r2SCAN+rVV10 with HSE06 band edges predicts that Pmmn Ag₃Sn(100) deposited on P6₃22 SrTa₄O₁₁(112̄0) (remark: this method failed a lab check: a barrier's change between two metals on one substrate) has an n-type barrier height of 1.46 eV and a p-type barrier height of 3.45 eV.

r2SCAN+rVV10 with HSE06 band edges gives Cmcm SrSn(010) on Fm-3m K2O(111) (remark: this method failed a lab check: a barrier's change between two metals on one substrate) an n-type barrier height of 0.30 eV and a p-type barrier height of 2.92 eV.